At the r²SCAN+rVV10 level, the reaction N-H* + ZrCl4 → N-ZrCl3* + HCl (first ligand exchange) on NH2/NH-terminated β-Si3N4(0001) (6.0 NH2 nm⁻², 6.0 NH nm⁻²) (1.50 nm² surface cell) (remark: this method missed its lab check on barriers; a higher saddle may lie on the way; other bonds change too) shows an activation barrier (from the adsorbed state) of 1.09 eV and an overall barrier (largest rise from any state to a later one, desorption included) of 1.32 eV. At the ωB97M-V//r²SCAN+rVV10 level, the reaction O-H* + Si3H8 → O-SiH2(SiH3)* + SiH4 on amorphous Si2N2O with 1.7 NH2, 3.4 OH and 3.4 NH per nm² (1.18 nm² cell) (remark: r2SCAN+rVV10 missed its lab check on barriers; its edge-sharing tetrahedra may be unusually reactive; one patch of a glass that a learned potential made; the slab has a lower form) shows an activation barrier (from the adsorbed state) of 1.72 eV and a transition-state energy (relative to the separated reactants) of 1.03 eV. According to r²SCAN+rVV10, the ligand transfer F* + Al(CH3)3 → CH3* + AlF(CH3)2, which hands CH3 to a top La atom (originally bonded to 9 F) on LaF3(0001) (1.33 nm² cell) (remark: this method missed its lab check on barriers; a higher saddle may lie on the way; a lower path may exist) has an activation barrier (from the adsorbed state) of 1.63 eV, a transition-state energy (relative to the separated reactants) of 0.07 eV and a reverse barrier (from the adsorbed products) of 0.42 eV. According to r²SCAN+rVV10, the reaction SnH4(g) → SnH3* + H* (dissociative adsorption) at two bonded surface atoms (bare Si and bare Si) on otherwise H-covered Si(110) (1.25 nm² cell) (remark: this method missed its lab check on barriers) has an activation barrier (from the adsorbed state) of 0.09 eV, a transition-state energy (relative to the separated reactants) of -0.52 eV and a reverse barrier of 2.18 eV. According to r²SCAN+rVV10, the reaction H* + H* → H2(g) (recombinative desorption) at neighbouring atoms of two dimers in one row (Si-H and Si-H) on H-passivated Si0.5Ge0.5(001) with a 2×1 reconstruction (2.46 nm² surface cell) (remark: this method missed its lab check on barriers; one random arrangement of the alloy) has an activation barrier of 2.36 eV, a reverse barrier (from the adsorbed products) of 0.06 eV and an overall barrier (largest rise from any state to a later one, desorption included) of 2.36 eV. At the ωB97M-V//r²SCAN+rVV10 level, the reaction BuSH → SBu* + H* (by S-H scission, opening one of the surface's Si-O bonds; BuSH = butanethiol) on a-SiO2 surface terminated by 4.1 Si-CH3 nm⁻² (1.45 nm² supercell) (remark: r2SCAN+rVV10 missed its lab check on barriers; may include the release of crowding strain; one patch of a glass that a learned potential made; the slab may have a lower form) shows an activation barrier (from the adsorbed state) of 1.44 eV and a transition-state energy (relative to the separated reactants) of 0.78 eV. At the RPBE//r²SCAN+rVV10 level, the reaction O-H* + O-HfCl3* → (O)2HfCl2* + HCl (later ligand exchange; following O-H* + HfCl4 → O-HfCl3* + HCl; the grafted Hf is bonded to one O and two OH of the surface) on OH-terminated α-Al2O3(0001) with a bridging-OH coverage of 15.3 per nm² (1.37 nm² surface cell) (remark: r2SCAN+rVV10 missed its lab check on barriers; a lower path may exist) shows an activation barrier of 1.67 eV, a reverse barrier (from an intermediate) of 0.75 eV and an overall barrier (largest rise from any state to a later one, desorption included) of 1.67 eV. At the HSE06-D3(BJ)//r²SCAN+rVV10 level, the reaction Ge2H6(g) → GeH3* + GeH3* (dissociative adsorption; GeH3 goes to the Si atom and GeH3 to the C atom) at the two atoms of one dimer (bare Si and bare C) on otherwise H-passivated Si(001)-2×1 surface (2.36 nm² surface cell) (remark: r2SCAN+rVV10 missed its lab check on barriers) shows an activation barrier (from the adsorbed state) of 0.51 eV, a transition-state energy (relative to the separated reactants) of -0.09 eV and an overall barrier (largest rise from any state to a later one) of 0.51 eV.